DFT results

Calculations on the neutral point defect V_P (next to 3 Al and 1 Ga) in ordered Ga₀.₅Al₀.₅P (space group P3m1) (36-atom cell, from the pure elements) with PET-OMat-S (machine-learned potential) yield a formation energy E_f of 3.62 eV. With HSE, we obtain for the neutral point defect Ir_Sc (15-fold site) in IrSc₃O (space group Cmcm) (30-atom cell, from the pure elements) (remark: doubtful: it includes the strain energy of another functional's geometry) a formation energy E_f of 1.26 eV. With AM05, we obtain for the neutral point defect S_Ge (site 7 of 7) in Ge₇S₂SeTe₄ (space group Cm) (42-atom cell, from the pure elements) (remark: doubtful: it includes the strain energy of another functional's geometry) a formation energy E_f of 1.18 eV. Calculations on the neutral point defect V_Ni (site 1 of 3) in Ni₂RhTa (space group Amm2) (32-atom cell, from the pure elements) with MACE-MPA-0 (machine-learned potential) yield a formation energy E_f of 1.75 eV.